{"compound": "gas-phase dissociation Me2S2 → CH3SS + CH3", "system": "parent molecule: dimethyl disulfide", "method": "r2SCAN-D4//ωB97X-D3(BJ)", "remark": "not checked against measurements", "bond dissociation energy at 0 K [eV]": 2.17}